Calculated properties

Formula, Space group, Theory, Result, experiment
Ra3MoN4, Pbca, HSE06 hybrid DFT, calculated direct band gap 2.58 eV, -
Pb2SbI, R-3m, HSE06 hybrid DFT, calculated direct band gap 0.25 eV; calculated E_gap with SO coupling 0.00 eV, -
Mg2ZnTe3, "Cmc2_1, orthorhombic", HSE06 hybrid DFT, calculated direct band gap 3.02 eV; calculated E_gap with SO coupling 2.73 eV, -
ordered Mg0.2Zn0.8S, "I-4, tetragonal", HSE06 hybrid DFT, calculated direct band gap 3.59 eV, -
LiPbI3, "R-3, rhombohedral", HSE06 hybrid DFT, calculated direct band gap 3.61 eV, -
ordered Mg0.8Cd0.2Se, "P3m1, trigonal", HSE06 hybrid DFT, calculated direct band gap 2.62 eV, -
NaNb3O8, "Pmmn, orthorhombic", HSE06 hybrid DFT, calculated direct band gap 4.30 eV; calculated E_gap with SO coupling 4.14 eV, -
BaFe2O4, "Cmc2_1, orthorhombic", HSE06 hybrid DFT, calculated direct band gap 4.69 eV; D_calc 4.76 g/cc; energy relative to the most stable decomposition products -46 meV atom⁻¹, "density = 4.806 g/cm³ (orthorhombic, X-ray density, XRD Rietveld refinement)"